First-principles data

With r²SCAN, we obtain for N substituting for O in CaBiO2I (space group Cmcm) (1 in 12) a lattice parameter a of 5.783 Å, a unit cell dimension b of 13.25 Å, a unit-cell parameter c of 5.702 Å, a ⟨d⟩ from the doped site to its 4 NNs of 2.327 Å and a ΔV_atom/V_atom of 0.552 %.

With r²SCAN, we obtain for As replacing N (site 1 of 4) in In4Ga3N7 (space group I-4m2, no. 119) (14.3% As) a lattice parameter a of 3.475 Å, a unit-cell parameter c of 35.03 Å, a ⟨d⟩ from the doped site to its 4 NNs of 2.478 Å and a ΔV_atom/V_atom of 10.50 %.

With r²SCAN, we obtain for Pd replacing Cu (site 2 of 2) in Cu3Al (space group I4/mmm, no. 139) (4.17% Pd) a lattice parameter a of 3.631 Å, a unit-cell parameter c of 7.388 Å, a ⟨d⟩ from the doped site to its 12 NNs of 2.617 Å and a ΔV_atom/V_atom of 1.004 %.

With r²SCAN, we obtain for V3Mo (space group Immm, no. 71) a lattice parameter a of 3.028 Å, a unit cell dimension b of 4.283 Å, a unit-cell parameter c of 8.523 Å, a volumetric mass density of 7.476 g/cm³, a ⟨d_NN⟩ of 2.588 Å and a minimum distance between any two atoms of 2.577 Å.

With r²SCAN, we obtain for Hf replacing Nb (12-fold site) in Nb2B3 (space group C2/c, no. 15) (1 in 20) a lattice parameter a of 3.317 Å, a unit cell dimension b of 19.50 Å, a unit-cell parameter c of 3.130 Å, a ⟨d⟩ from the doped site to its 12 NNs of 2.468 Å and a ΔV_atom/V_atom of 0.381 %.

With r²SCAN, we obtain for Rh replacing Ta in double perovskite Sr2AlTaO6 (space group Fm-3m, no. 225) (1 in 4) a lattice parameter a of 7.765 Å, a ⟨d⟩ from the doped site to its 6 NNs of 1.956 Å and a ΔV_atom/V_atom of -0.848 %.

With r²SCAN, we obtain for Mg7Sc7P2Se12 (space group R3, no. 146) (close pair) a lattice parameter a of 9.989 Å, a unit-cell parameter c of 19.91 Å and a minimum distance between the two phosphorus atoms of 3.373 Å.

With r²SCAN, we obtain for Mg replacing Cd in chalcopyrite CdSiP2 (1 in 8) a lattice parameter a of 5.699 Å, a unit-cell parameter c of 10.44 Å, a ⟨d⟩ from the doped site to its 4 NNs of 2.537 Å and a ΔV_atom/V_atom of -0.227 %.